rev-vdW-DF2//r2SCAN+rVV10 predicts that the etch step (*O)3SiF + HF(g) + HF(g) → (*O)2SiF2 + *OH + HF(g) (HF breaking the Si-O back bond, with a second HF as the proton's relay) on α-cristobalite SiO2(101) with 4.9 single silanols per nm² (1.63 nm² cell) (remark: not checked against measurements; a better way to the gas may need less) has an energy change on desorption of the gaseous product of 0.35 eV. PBEsol ΔSCF on r2SCAN+rVV10 geometries gives an N atom (in C6H19AlN3; bonded to H, 2 C and Al; donating an H bond to O) of reacted Al(NMe2)3 (turned into C6H19AlN3 (with H from the slab, on Hf and O)) on amorphous HfO₂ bearing 6.7 OH groups per square nanometer (coverage = 0.84/nm2) (remark: its lab check passed, but had no case like this; one small patch, and a learned potential made the glass; other products may be lower) a binding energy Eb of the nitrogen 1s level with respect to the vacuum level of the surface without adsorbates (calibrated to one measured line) of 405.30 eV.